DFT results

Formula	Symmetry	Theory	Result	experiment
Hf6 N7 U2	Fm$\bar{3}$m	r²SCAN	largest site-resolved magnetic moment 0.60 μ_B; net magnetization 0.00 T; modulus of the electron spin polarization P(E$_{F}$) 0.0 %; lowest energy among non-FM spin configurations, referenced to FM -11 meV per magnetic atom	-
Cs3 Cu1 F5	C2/c	r²SCAN	volume 22.6 A^3/atom	-
Ca1 Eu1 Pt2	Cmcm	r²SCAN	largest site-resolved magnetic moment 6.65 μ_B; net magnetization 0.00 T; modulus of the electron spin polarization P(E$_{F}$) 0.0 %; lowest energy among non-FM spin configurations, referenced to FM -2 meV per magnetic atom	-
FeF$_{2}$ (ferrous fluoride)	C2/m	r²SCAN+U	E$_{form}$ -2.50 eV per atom	FeF2 (P42/mnm): formation enthalpy = -711.3 kJ/mol (298 K)
Bi1 Cr1 Sr1	P4/nmm	r²SCAN	magnetization M 0.00 Bohr magnetons per atom	-
Co1 S4 Zr2	Cm	r²SCAN	E$_{form}$ -1.49 eV per atom	-
Mo1 O5 Si1	Cc	r²SCAN	E$_{form}$ -2.41 eV per atom	-
Pt3 Ru1	Pm$\bar{3}$m	r²SCAN	magnetization M 0.00 Bohr magnetons per atom	-
Ca1 Cl1 Fe1 O2	Cmcm	r²SCAN+U	calculated minimum direct band gap 2.12 eV	-
Cu1 Mn7 O12	P1	r²SCAN	volumetric mass density 5.38 g cm⁻³; formation energy with respect to competing phases 31 meV per atom; E$_{coh}$ per atom 4.95 eV per atom; Fermi-level density of states 0.32 per eV per atom	-
Co10 La1 Y1	P6/mmm	r²SCAN	magnetization M 1.33 Bohr magnetons per atom	-
Ir1 Mo1 Ti8	P4/m	r²SCAN	volume 16.4 A^3/atom	-
FeBr$_{3}$ (ferric bromide)	Pnnm	r²SCAN+U+rVV10	magnetization M 0.00 Bohr magnetons per atom	-
B4 Cr1 U1	Pbam	r²SCAN	volumetric mass density 9.40 g cm⁻³; formation energy with respect to competing phases -3 meV per atom; E$_{coh}$ per atom 6.19 eV per atom; Fermi-level density of states 0.42 per eV per atom	-
NiFeS4	P21/c	r²SCAN	volume 14.2 A^3/atom	-
Al3 Cr1 O6	R3	r²SCAN	volume 8.8 A^3/atom	-